reaction cyclo[CH(SiCl3)CHCHCHCH]* → cyclo[CH(SiCl2)CHCHCHCH]* + Cl* on Si-terminated CoSi2(111)
functional: RPBE//rev-vdW-DF2
remark: not checked against measurements
energy of reaction with all species adsorbed separately: 0.01 eV

the reaction Ti(N(CH3)2)2(CH3)Cl* + H* → Ti(N(CH3)2)2Cl* + CH4* on Al-terminated Al3Ti(110)
functional: RPBE//rev-vdW-DF2
remark: this method puts whole depositions too far uphill
energy of reaction with all species adsorbed separately: -1.21 eV